Ta2O5 (Cmmm), (010) surface, 13.0 Å film by DFT (LDA) → ⟨d<sub>NN</sub>⟩ 1.921 Å, film thickness measured between the outermost atomic centers 10.94 Å, shortest nearest-neighbor distance 1.872 Å
hexagonal AlHfN<sub>2</sub>F (P-6m2, hexagonal), (11-20)-oriented surface, d<sub>slab</sub> = 10.0 Å by PET-MAD-S 1.6 (machine-learned potential) → γ<sub>surf</sub> 1.3 J m⁻²
ZnMn2S4 (Fd-3m) by PW91 → magnetic moment 0.6 μ_B/atom
tetragonal lithium beryllium arsenide LiBeAs (P4/nmm, tetragonal), (100)-oriented surface, d<sub>slab</sub> = 11.2 Å by DFT-HSE06 → conduction band minimum below the vacuum level 2.7 eV
monoclinic ordered Hf<sub>0.6</sub>Zr<sub>0.4</sub>N (C2/m, monoclinic), neutral nitrogen vacancy (V<sub>N</sub>) (site 3 of 3), relative to the pure elements, supercell of 30 atoms by rev-vdW-DF2 (remark: doubtful: it includes the strain energy of another functional's geometry) → energy of formation 4.0 eV
wurtzite CdS by r²SCANh → computed largest eigenvalue gap in the neighborhood of the Fermi level 2.349 eV, computed energy gap between occupied and unoccupied states 2.349 eV; vs measured: band gap = 2.4 eV (295 K)
tetragonal potassium lanthanum titanium oxide KLaTi<sub>2</sub>O<sub>6</sub> (I-42m, tetragonal), (100)-oriented surface, d<sub>slab</sub> = 11.1 Å by DFT-PBEsol → ionisation energy 6.0 eV
monoclinic PtCu<sub>2</sub>Al<sub>2</sub> intermetallic (C2/m, monoclinic), (001)-oriented surface, d<sub>slab</sub> = 8.9 Å by DFT-PBE → ⟨d<sub>NN</sub>⟩ 2.490 Å, film thickness measured between the outermost atomic centers 7.400 Å, shortest nearest-neighbor distance 2.471 Å